Calculations on the Au–C complex (Au_Si–C_i) in Si (elemental silicon) (charge 0, spin 3/2, about Cs symmetry, nucleus: Si with 3 Si at 2.34 to 2.35 Å and 1 Au at 2.49 Å, 5.06 Å from the atom with the most spin, mean of 2 alike) with DFT-HSE06 (remark: a state with opposed spins is lower; the ground state is unsure; the isotropic part lacks core polarization) yield a smallest-magnitude principal value of the ²⁹Si hyperfine tensor of -34.3 MHz, a ²⁹Si hyperfine parameter A2 (principal values ordered by magnitude) of -34.6 MHz and a silicon-29 hyperfine interaction along the principal axis of strongest coupling of -66.8 MHz.
With DFT-HSE06, we obtain for substitutional Cr on the Si site (Cr_Si) in 4H-carborundum (4H polytype, charge 0, spin 1, on the quasi-cubic site of Si, about C3v symmetry, nucleus: Si with 4 C at 1.88 to 1.90 Å, 3.12 Å from the atom with the most spin, mean of 3 alike) (remark: the isotropic part lacks core polarization) a smallest-magnitude principal value of the ²⁹Si hyperfine tensor of -11.8 MHz, a ²⁹Si hyperfine parameter A2 (principal values ordered by magnitude) of -12.0 MHz and a silicon-29 hyperfine interaction along the principal axis of strongest coupling of -15.3 MHz.
With DFT-HSE06, we obtain for the Ge–vacancy complex (Ge_Si–V_O) in low quartz (silicon(IV) oxide) (charge -1, spin 1/2, about C1 symmetry, nucleus: Si with 3 O at 1.64 to 1.66 Å and 1 Ge at 2.62 Å, 2.62 Å from the atom with the most spin) (remark: a lower, rearranged state exists; the isotropic part lacks core polarization) a smallest-magnitude principal value of the ²⁹Si hyperfine tensor of -929 MHz, a ²⁹Si hyperfine parameter A2 (principal values ordered by magnitude) of -932 MHz and a silicon-29 hyperfine interaction along the principal axis of strongest coupling of -1029 MHz.